DFT results

When the (Sn_Si + V_O) complex in alpha-quartz silica (space group P3_221) (charge +1, spin 1/2, about C1 symmetry, nucleus: Si with 4 O at 1.58 to 1.81 Å, part of the defect, 4.13 Å from the atom with the most spin) is calculated with DD-PBE0 on HSE06 geometries (remark: this charge is never the stable one), the atomic spin population (Voronoi partitioning) is 0.001 electrons.
When the (C_Si + N_Si) complex in diamond cubic silicon (space group Fd-3m) (charge 0, spin 1/2, about C3v symmetry, nucleus: Si with 4 Si at 2.35 to 2.36 Å, 5.54 Å from the atom with the most spin, mean of 3 alike) is calculated with r²SCAN on HSE06 geometries (remark: sensitive to the k-mesh), the atomic spin population (Voronoi partitioning) is 0.012 electrons.
When the (La_Hf + H_i) complex in monoclinic hafnium oxide (charge -1, spin 1/2, about C1 symmetry, nucleus: Hf with 7 O at 2.03 to 2.26 Å and 1 H at 2.37 Å, with the most spin) is calculated with DD-PBE0 on HSE06 geometries (remark: this charge is never the stable one), the atomic spin population (Voronoi partitioning) is 0.312 electrons.
We ran DD-PBE0 on HSE06 geometries on the (N_C + O_i) complex in 4H-silicon carbide (4H polytype, charge 0, spin 1/2, on the quasi-cubic site of C, about Cs symmetry, nucleus: Si with 4 C at 1.88 to 1.89 Å, 2.71 Å from the atom with the most spin, mean of 2 alike) (remark: this charge is never the stable one) and found that its atomic spin population (Voronoi partitioning) is 0.043 electrons.